Computed values

At the scalar-relativistic Hartree-Fock level, an isolated pair of neutral Nb and Bi atoms (lowest electronic state found, relative to the separate atoms) (remark: not checked against measurements) shows an interaction energy ΔE_int at 0.4 Å of 7812.1 eV, an interaction energy ΔE_int at 0.45 Å of 5468.3 eV, an interaction energy ΔE_int at 0.5 Å of 3930.6 eV, an interaction energy ΔE_int at 0.6 Å of 2184.8 eV, an interaction energy ΔE_int at 0.7 Å of 1285.7 eV and an interaction energy ΔE_int at 0.8 Å of 772.2 eV.

According to HSE06 on r2SCAN geometries, an In atom (bonded to 5 O; to 6 O without the defect; 2.26 Å from the defect) at an O vacancy (charge +2; the missing O was bonded to 3 In; nearest metals In at 2.3 Å, In at 2.4 Å, In at 2.5 Å, In at 2.8 Å and Ga at 3.7 Å) in amorphous In-Ga mixed oxide with a molar In-to-Ga ratio of 3:1 (remark: such values missed their lab check, which had only other elements; a learned potential made the glass) has a ¹¹⁵In quadrupolar coupling constant C_Q of 263 MHz.

At the DFT (LDA) level, a SnS2 bilayer with antiparallel layers shifting laterally from AbC AcB to AbC BaC stacking order (biaxially strained by +4%, stacking written from the bottom layer up, anion sites capitalized) (remark: the same calculation in r2SCAN+rVV10 missed its lab check) shows a shear domain wall width (Frenkel-Kontorova model) of 2.52 nm.

At the HSE06-D3//r2SCAN+rVV10 level, atomic Cl adsorbed on a-Al2O3 with 7.2 OH nm⁻² (adsorbate density 0.90 nm^-2) (remark: not checked against measurements; one small patch, and a learned potential made the glass; the surface is metastable, as it has a lower form; a bond of the surface opens) shows a ΔE_ads (negative means binding) of -0.97 eV and an adsorption energy referenced to half a gas-phase Cl2 molecule of 0.35 eV.

At the RPBE on rescaled r2SCAN geometries level, a substrate-free layer, 1.35 nm thick, parallel to the (100) plane of cubic Ir (iridium) (Fm-3m, #225) (7 atomic layers thick, [011] transport direction, T = 300 K) (remark: not checked against measurements) shows a ballistic-limit G/W of 29.2 G₀/nm, a G_ballistic/A of 1.66 ×10¹⁵ S/m², a per-area ballistic conductance ratio (G/A)/(G/A)_bulk of 0.833 and a CRTA conductivity divided by the bulk value at identical τ of 0.677.

According to CCSD(T)//ωB97X-D3(BJ), the gas-phase dissociative ionization e⁻ + CrMe2 → CrMe + CH3⁺ + 2 e⁻ (remark: not checked against measurements) has a thermochemical onset at 0 K of 11.91 eV.

At the hybrid DFT (HSE06) level, the vacancy–fluorine complex (Vac_{O}–F_{O}) in monoclinic hafnium(IV) oxide (P21/c, #14) (at O sites with 3 Hf neighbors (average 2.08 Å) and 3 Hf neighbors (average 2.08 Å), spin moment 1 μB in the +2 charge state and 0 μB in the +1 charge state, with the +1 charge state in a metastable structure) (remark: the pair isn't bound at some charges; such values missed their lab check) shows a 0 K emission peak width (FWHM) for capture of a CBM electron by the +2 charge state of 0.46 eV.

According to rev-vdW-DF2, the reaction MoCp(CO)2* → Mo(CO)2* + (Cp)* on Mo(111) (remark: this method puts whole depositions too far uphill) has an energy of reaction with all species adsorbed separately of 0.02 eV.

According to HSE06 on r2SCAN geometries, an O atom (bonded to 2 In and 1 Zn; 3.91 Å from the defect) at interstitial H (charge -1; as a hydroxyl; nearest metals Zn at 2.4 Å, Zn at 2.5 Å, In at 2.7 Å, In at 2.8 Å and Ga at 3.2 Å) in amorphous InGaZnO4 generated with a cooling rate of 270 K/ps (remark: such values missed their lab check; a learned potential made the glass; metals trap two of the electrons, and in HSE06 such forms are almost never as stable as charge +1) has a C_Q (e²qQ/h) of ¹⁷O of 4.08 MHz.

At the r2SCAN+rVV10 level, the reaction Ru(tmm)(CO)3 → Ru(tmm)(CO)2* + CO (Ru(tmm)(CO)3 = tricarbonyl(trimethylenemethane)ruthenium) at a full inhibitor layer of tris(dimethylamino)(methyl)silane (bound by SiMe(NMe2)3 + H* → SiC5H15N2* + C2H7N; 1.4 per nm²) on a-SiO2 with an OH site density of 4.1 sites/nm² (1.45 nm² of surface per supercell) (remark: not checked against measurements; one patch of a glass that a learned potential made; the slab has a lower form) shows a TS energy relative to separated reactants of 1.27 eV, an energy barrier with respect to the adsorbed state of 1.91 eV, a TS energy on the inhibited surface relative to that on the uninhibited surface, each at its best site of 0.24 eV, an adsorbed-product state energy with respect to the isolated reactants of 1.17 eV and a reaction energy from the separated reactants to the separated products of 0.98 eV.

According to RPBE-D3//r2SCAN+rVV10, W(NtBu)2(NMe2)2 adsorbed on β-Si3N4(0001) with 6.0 NH2 and 6.0 NH per nm² (undissociated, 0.67 molecules/nm²) (remark: not checked against measurements) has a ΔE_ads (negative means binding) of -0.87 eV.

According to optB88-vdW//rev-vdW-DF2, the reaction NH* → H* + N* on Ru(0001) (remark: not checked against measurements) has an energy of reaction with all species adsorbed separately of -0.13 eV.

At the ωB97M-V//ωB97X-D3(BJ) level, dissociative ionization of gaseous NI2 into NI + I⁺ + 2 e⁻ by electron impact (remark: not checked against measurements) shows a thermochemical onset at 0 K of 11.50 eV.

At the rev-vdW-DF2 level, the reaction Al(dmap)I2* → AlI2* + dmap* on Al-terminated θ-CuAl2(001) (dmap: 1-dimethylamino-2-propoxide) (remark: this method missed its lab check; DFT didn't follow the whole path) shows an activation energy (Ea) relative to the adsorbed reactant state of 1.19 eV and a transition-state energy relative to the gas-phase reactant of -0.97 eV.

At the r2SCAN-D4//PBE0-D3(BJ) level, the gas-phase reaction Hf(NHMe)(NMe2)3 → HfH(NMe2)3 + HN=CH2 (remark: not checked against measurements; the saddle lies below the separated products) shows a single-step enthalpy barrier at 298 K of 181.5 kJ/mol.

At the transition-state theory on HSE06-D3(BJ)//r2SCAN+rVV10 level, the reaction O-H* + MoO2Cl2 → O-MoO2Cl* + HCl at a full inhibitor layer of (dimethylamino)trimethylsilane (bound by SiMe3(NMe2) + H* → SiC3H9* + C2H7N; 3.4 per nm²), less one molecule per cell, on Si(100)(2×1) saturated with one OH/H pair per dimer (all OH on one side of the row) (in-plane cell area 1.18 nm², pressure of the gas 10 Pa) (remark: not checked against measurements; an unconfirmed saddle; with estimated vibrations) shows an Arrhenius activation energy of the reaction from the adsorbed state at 400 °C of 0.90 eV, a log10(k/s⁻¹) from the adsorbed state at 400 °C of 6.5 and a log10 of the reaction probability at 400 °C of -4.8.

At the DFT-PBEsol level, Y-doped layered hexagonal Al0.83Sc0.17N (16.7% of cation sites, layers held flat) (zero stress, one Al32Sc8Y8N48 special quasirandom structure (SQS)) (remark: not checked against measurements) shows a lattice parameter a of 3.479 Å and a c-axis lattice parameter of 4.399 Å.

At the r2SCAN + T-matrix and Boltzmann transport level, Pt on C's site in 3C-SiC (F-43m) (neutral, 1e20 defects/cm³) (remark: this method missed its lab check) shows a suppression of the phonon thermal conductivity at 300 K of 71 % and an increase in inverse thermal conductivity at 300 K of 4.8 m K/kW.

At the DFT (r2SCAN) level, a free-standing 3.07 nm thick (111) film of CoSi2 (Fm-3m) (30 atomic layers, both faces Si-terminated and cut 0.77 Å above the next Co layer, with 8.2 O atoms/nm² adsorbed in an ordered layer on the top face, 300 K, current along [10-1], by projection on atomic spheres) shows a proportion of the total ballistic conductance G_bal in atomic plane 6 from the top (a plane of silicon) of 1.0 %, a proportion of the total ballistic conductance G_bal in atomic plane 7 from the top (a plane of silicon) of 1.0 %, a proportion of the total ballistic conductance G_bal in atomic plane 8 from the top (a plane of cobalt) of 7.3 %, a proportion of the total ballistic conductance G_bal in atomic plane 9 from the top (a plane of silicon) of 0.9 %, a proportion of the total ballistic conductance G_bal in atomic plane 10 from the top (a plane of silicon) of 1.0 % and a proportion of the total ballistic conductance G_bal in atomic plane 11 from the top (a plane of cobalt) of 7.2 %.

At the r2SCAN+rVV10 with HSE06 band edges level, an interstitial titanium atom in InAs (indium monoarsenide) (remark: a lower state may be missing; spin-orbit coupling matters here, and is left out; less sure for a partly filled d or f shell; this method missed its lab check) shows an ε(2+/3+) − Ev of 0.33 eV and an Ec − ε(2+/3+) of 0.10 eV.

According to transition-state theory on optB88-vdW//r2SCAN+rVV10, the reaction Hf(NMe2)4 → C8H23HfN4* + H* (by C-H scission; Hf(NMe2)4 = tetrakis(dimethylamido)hafnium) at a full inhibitor layer of butanethiol (bound by BuSH → C4H9S* + ½ H2; 6.1 per nm²) on pristine Cu(111) (in-plane cell area 1.48 nm², pressure of the gas 10 Pa) (remark: not checked against measurements; a surface atom is drawn up, over an unknown barrier; from a constrained structure, not a true saddle; the final products' energy is unknown; with estimated vibrations) has a log10 of the net turnover frequency in s⁻¹ at 150 °C, neglecting competing reactions of -41.6, a log10 of the net turnover frequency in s⁻¹ at 250 °C, neglecting competing reactions of -34.7 and a log10 of the net turnover frequency in s⁻¹ at 350 °C, neglecting competing reactions of -29.9.

At the detailed balance with unit sticking on rev-vdW-DF2 level, Al(C2H5)Cl2 on Al-terminated RuAl(100) (remark: this method missed its lab check on binding energies) shows a log10(k_des/s⁻¹) at 200 °C of -5.4, a log10(k_des/s⁻¹) at 300 °C of -1.4 and a log10(k_des/s⁻¹) at 400 °C of 1.5.

According to harmonic transition-state theory on optB88-vdW//rev-vdW-DF2, dissociation of adsorbed CH2CH into adsorbed C2H2 and an adsorbed H atom on Al-terminated γ-TiAl(110) (remark: the same calculation in rev-vdW-DF2 missed its lab check on barriers) has a log10 of the forward rate coefficient in s⁻¹ at 200 °C of 10.2, a log10 of the forward rate coefficient in s⁻¹ at 300 °C of 10.7, a log10 of the forward rate coefficient in s⁻¹ at 400 °C of 11.1 and a log10 of the backward rate constant in site⁻¹ s⁻¹ at 300 °C and unit coverages of 4.6.

At the B2GP-PLYP-D3(BJ)//ωB97X-D3(BJ) level, the gas-phase dissociative ionization e⁻ + ZnMe(NHMe) → Zn(NHMe)⁺ + CH3 + 2 e⁻ (remark: not checked against measurements; a ground state's spin is unsure) shows a thermochemical onset at 0 K of 10.81 eV.

According to HSE06 on r2SCAN geometries, a Zn atom (bonded to 4 O; 3.92 Å from the defect) at an O vacancy (charge +2; the missing O was bonded to 1 In and 2 Ga; nearest metals Ga at 2.1 Å, In at 2.4 Å, Ga at 2.5 Å, Ga at 3.2 Å and Ga at 3.4 Å) in In-Ga-Zn oxide (amorphous, 1:2:1 metal atomic ratio) (remark: such values missed their lab check; a learned potential made the glass) has a ⁶⁷Zn quadrupolar coupling constant C_Q of -26.9 MHz.

At the harmonic transition-state theory on rev-vdW-DF2 level, the reaction cyclo[CH(SiH)CHCHCHCH]* → (Cp)* + SiH* on Si-terminated PtSi(011) (axes b < a < c) (remark: this method missed its lab check on barriers) shows a log10 of the forward rate coefficient in s⁻¹ at 200 °C of 5.7, a log10 of the forward rate coefficient in s⁻¹ at 300 °C of 7.2, a log10 of the forward rate coefficient in s⁻¹ at 400 °C of 8.2 and a log10 of the backward rate constant in site⁻¹ s⁻¹ at 300 °C and unit coverages of 9.7.

At the B2GP-PLYP-D3(BJ)//ωB97X-D3(BJ) level, the electron-induced heterolysis Os(OH)4 → Os(OH)3⁺ + OH⁻ in the gas phase (remark: not checked against measurements; a ground state's spin is unsure) shows a thermochemical onset at 0 K of 9.21 eV.

According to LC-ωPBE-D3(BJ)/SMD//B3LYP-D4 with no outer waters and a literature proton hydration energy, the aqueous equilibrium [SbCl(OH)2] + Cl⁻ + H⁺ ⇌ [SbCl2(OH)(H2O)] (remark: not checked against measurements, and ωB97M-V/SMD's mean absolute error on binding constants is 8.1 log units) has a log K at 25 °C of 7.2.

According to r2SCAN+rVV10, a freestanding Hf0.5Zr0.5O2 membrane with (111) faces and 5 cation layers, derived from the monoclinic P21/c polymorph (Hf and Zr on alternate atomic planes, top and bottom surfaces each with 1 × (2 Cl in place of one O) per 49 Å² cell) (remark: not checked against measurements; the k-mesh can miss a band edge) has an EA (bulk band edge, mean of both faces) of 4.05 eV.

According to ωB97M-V/SMD//B3LYP-D4 with no outer waters, the aqueous conversion of [Co(C3H4N2)(OH)(H2O)4]⁺ (octahedral, quartet, ligand bound by 1 ring N, protonated at ring N) to [Co(C3H4N2)(OH)(H2O)3]⁺ (trigonal bipyramidal, quartet, ligand bound by 1 ring N, protonated at ring N) (balanced by liquid water; ligand, in any protonation state: pyrazole) (remark: not checked against measurements) has a standard ΔG at 25 °C of 5.2 kJ/mol.

According to hybrid DFT (HSE06), Cu substitutional at the Te site of freestanding single-layer 2H-MoTe2 (remark: a lower bound, as the guest's own compounds aren't counted; not checked against measurements) has a formation energy in charge state 0, Mo-rich conditions, with Cu in equilibrium with fcc Cu of 2.20 eV and a formation energy in charge state 0, Te-rich conditions, with Cu in equilibrium with fcc Cu of 2.70 eV.

According to scalar-relativistic LDA, an isolated neutral As–Cs atom pair (lowest electronic state found, relative to the separated-atom limit) (remark: not checked against measurements) has an interaction energy ΔE_int at 1.3 Å of 65.76 eV, an interaction energy ΔE_int at 1.4 Å of 44.48 eV, an interaction energy ΔE_int at 1.5 Å of 29.78 eV, an interaction energy ΔE_int at 1.6 Å of 19.67 eV, an interaction energy ΔE_int at 1.8 Å of 8.054 eV and an interaction energy ΔE_int at 2 Å of 2.762 eV.